Computed values

In4TeSeS2 (P3m1, #156), chlorine on the sulfur site (site 2 of 2), 1/8 substitution by PBE+D3(BJ) → cell length a 4.059 Å, unit cell dimension c 16.59 Å, doped-site bond distance d_avg, averaged over the 3 nearest neighbours 2.740 Å, volume change per atom 0.777 %
SnGeS2, Al substituting for Sn in a sheet, 25% Al by PW91 (remark: doubtful) → ionization potential (IP) 4.56 eV
rock-salt rubidium fluoride (Fm-3m, #225), (001) slab, 11.5-Å-thick slab by DFT (PBEsol) → calculated energy band gap 4.99 eV [expt.: bulk RbF (NaCl structure, Fm-3m): band gap 10.3 eV]
Ga2AlInAs2BiSb (Pm, #6) by DFT (PBEsol) → volume 27.7 Å³ per atom
hcp hafnium (P63/mmc, #194) by DFT (PBEsol) → cell length a 3.162 Å, unit cell dimension c 4.996 Å [expt.: a = 3.195, c = 5.051 Å (α)]
γ-alane, (010) slab, 3.7-Å-thick slab by HSE06@PBE → electron affinity (EA) 2.54 eV
ordered Ge1.5Si1.5N4 (P-6, #174), carbon on the nitrogen site (next to 1 Ge and 2 Si), 1/24 substitution by WC (remark: doubtful: it includes the strain energy of another functional's geometry) → substitutional energy 3.20 eV
gallium(III) phosphide (GaP), neutral gallium vacancy, supercell of 32 atoms, under phosphorus-rich conditions by revPBE (remark: doubtful: it includes the strain energy of another functional's geometry) → formation energy 3.33 eV
clausthalite (lead(II) selenide) by HSE06 hybrid DFT → calculated energy band gap 0.89 eV [expt.: band gap 0.28 eV (cubic)]
Ga2AlN3 (P3m1, #156), neutral aluminum vacancy, 24-site supercell, all Δμ = 0 relative to the elemental phases by PW91 (remark: doubtful: it includes the strain energy of another functional's geometry) → formation energy 8.51 eV
In3GaSe3S (P3m1, #156), neutral gallium vacancy, periodic cell with 32 atoms by PBE+D4 (remark: doubtful) → net μ_spin per cell 0.958 μB
ordered InTe0.5S0.5 (Pmn21, #31), (100) slab, 8.4-Å-thick slab by LAK → ionization potential (IP) 5.52 eV
Bi3Se4 (R-3m, #166), freestanding sheet, number of layers: 2 by r2SCAN meta-GGA → electronic DOS in a window of about ±0.2 eV centered on the Fermi energy 0.367 states/eV per atom
GaAlSbBi (R3m, #160), (11-20) slab, 4.5-Å-thick slab by DFT (PBEsol) → electron affinity (EA) 3.82 eV
Ta8CoNi3 (P422, #89) by DFT (PBEsol) (remark: doubtful: it includes the strain energy of another functional's geometry) → ΔE_mix vs. I4/mcm Ta2Co and I4/mcm Ta2Ni -2.638 meV per atom
RuCoAl2 (Fm-3m), neutral Al vacancy, 32-atom cell, from the pure elements by r²SCAN+rVV10 (remark: doubtful: it includes the strain energy of another functional's geometry) → formation energy 4.70 eV